Computed values

According to PBE, Mg$_2$Zn$_3$O$_5$ [R$\bar{3}$m, rhombohedral] has a hole conductivity effective mass (directional harmonic mean) of 1.216 m_e. According to PBE, Mg4SSeTe2 [P4/mmm] has a hole conductivity effective mass (directional harmonic mean) of 0.501 m_e. According to PBE, Pb3ZrTi2O9 [P4mm] has a hole conductivity effective mass (directional harmonic mean) of 0.622 m_e, a Hill shear modulus of 31.50 GPa, a Young's modulus (Voigt–Reuss–Hill average) of 80.14 GPa, an elastic stiffness coefficient c$_{11}$ of 174.2 GPa and an elastic stiffness coefficient c$_{12}$ of 76.70 GPa. According to LDA, GeSiC$_2$ [P$\bar{4}$m2, tetragonal] has a hole conductivity effective mass (directional harmonic mean) of 0.425 m_e. At the LDA level, GaCdInO$_4$ [R3m, rhombohedral] (at 7.5 GPa) shows a hole conductivity effective mass (directional harmonic mean) of 1.185 m_e. According to r2SCAN+D4, NiAs-type barium oxide [P6$_3$/mmc, hexagonal] (remark: doubtful) has a hole conductivity effective mass (directional harmonic mean) of 0.956 m_e. At the mBJ level, Pb$_2$BiNbO$_6$ [Amm2, orthorhombic] (-2% biaxial strain in the (010) plane) shows a hole conductivity effective mass (directional harmonic mean) of 0.752 m_e. According to LDA, silicon pyrophosphate [P6$_3$/m, hexagonal] (+2% biaxial strain in the (0001) plane, other dimensions held) (remark: doubtful) has a hole conductivity effective mass (directional harmonic mean) of 1.753 m_e. According to PBE+SOC, Cd$_4$S$_3$Se [R3m, rhombohedral] has a hole conductivity effective mass (directional harmonic mean) of 0.292 m_e. According to r2SCAN, Ca$_4$SeTe$_3$ [P$\bar{4}$m2, tetragonal] has a hole conductivity effective mass (directional harmonic mean) of 1.468 m_e. According to PBE, Ba$_2$ZrTiO$_6$ [P4/mmm, tetragonal] (+1.5% shear strain between [001] and [110]) has a hole conductivity effective mass (directional harmonic mean) of 1.276 m_e, a strain energy of 0.997 meV per atom and a shear stress τ of 1.491 GPa. At the AM05 level, GeSi$_3$O$_8$ [Immm, orthorhombic] (+4.5% shear strain between [010] and [001]) shows a hole conductivity effective mass (directional harmonic mean) of 1.380 m_e.